gaseous Mg(thd)2, name: bis(2,2,6,6-tetramethyl-3,5-heptanedionato)magnesium by ωB97M-V//ωB97X-D3(BJ) -> C 2p share of the orbital emptied by vertical ionization 63 %, O 2p share of the orbital emptied by vertical ionization 34 %, root-mean-square radius of the orbital emptied by vertical ionization 1.7 Å
gaseous HfCl3(acac), name: (acetylacetonato)trichlorohafnium by ωB97M-V//ωB97X-D3(BJ) -> C 2p share of the orbital emptied by vertical ionization 61 %, O 2p share of the orbital emptied by vertical ionization 29 %, Cl 3p share of the orbital emptied by vertical ionization 4 %, root-mean-square radius of the orbital emptied by vertical ionization 1.9 Å
gaseous CH2Cl, name: chloromethyl radical by ωB97M-V//ωB97X-D3(BJ) -> C 2p share of the orbital emptied by vertical ionization 73 %, Cl 3p share of the orbital emptied by vertical ionization 24 %, root-mean-square radius of the orbital emptied by vertical ionization 1.4 Å
gaseous In(C5Me5)Me, name: methyl(pentamethylcyclopentadienyl)indium by ωB97M-V//ωB97X-D3(BJ) -> C 2p share of the orbital emptied by vertical ionization 42 %, In 5s share of the orbital emptied by vertical ionization 29 %, In 5p share of the orbital emptied by vertical ionization 18 %, root-mean-square radius of the orbital emptied by vertical ionization 2.3 Å
gaseous Cu(acac)(C2H4), name: (acetylacetonato)(ethylene)copper by ωB97M-V//ωB97X-D3(BJ) -> C 2p share of the orbital emptied by vertical ionization 56 %, O 2p share of the orbital emptied by vertical ionization 36 %, root-mean-square radius of the orbital emptied by vertical ionization 1.8 Å
gaseous AlMe2(iBu), name: isobutyldimethylaluminium by ωB97M-V//ωB97X-D3(BJ) -> C 2p share of the orbital emptied by vertical ionization 78 %, Al 3p share of the orbital emptied by vertical ionization 8 %, H 1s share of the orbital emptied by vertical ionization 7 %, C 2s share of the orbital emptied by vertical ionization 4 %, root-mean-square radius of the orbital emptied by vertical ionization 2.0 Å
gaseous Si(CH2SiMe3)Cl3, name: trichloro(trimethylsilylmethyl)silane by ωB97M-V//ωB97X-D3(BJ) -> C 2p share of the orbital emptied by vertical ionization 62 %, Cl 3p share of the orbital emptied by vertical ionization 14 %, Si 3p share of the orbital emptied by vertical ionization 13 %, H 1s share of the orbital emptied by vertical ionization 6 %, root-mean-square radius of the orbital emptied by vertical ionization 2.4 Å
gaseous iPr, name: isopropyl radical by ωB97M-V//ωB97X-D3(BJ) -> C 2p share of the orbital emptied by vertical ionization 80 %, H 1s share of the orbital emptied by vertical ionization 19 %, root-mean-square radius of the orbital emptied by vertical ionization 1.5 Å
gaseous ZnCpEt, name: (cyclopentadienyl)(ethyl)zinc by ωB97M-V//ωB97X-D3(BJ) -> C 2p share of the orbital emptied by vertical ionization 95 %, root-mean-square radius of the orbital emptied by vertical ionization 1.7 Å
gaseous CF2CFCF2, name: pentafluoroallyl radical by ωB97M-V//ωB97X-D3(BJ) -> C 2p share of the orbital emptied by vertical ionization 70 %, F 2p share of the orbital emptied by vertical ionization 24 %, share of the orbital emptied by vertical ionization that lies outside the free atoms' occupied shells 5 %, root-mean-square radius of the orbital emptied by vertical ionization 1.7 Å
gaseous Zn(allyl)2, name: bis(allyl)zinc by ωB97M-V//ωB97X-D3(BJ) -> C 2p share of the orbital emptied by vertical ionization 92 %, root-mean-square radius of the orbital emptied by vertical ionization 2.8 Å
gaseous C3H8, name: propane by ωB97M-V//ωB97X-D3(BJ) -> C 2p share of the orbital emptied by vertical ionization 53 %, H 1s share of the orbital emptied by vertical ionization 46 %, root-mean-square radius of the orbital emptied by vertical ionization 1.7 Å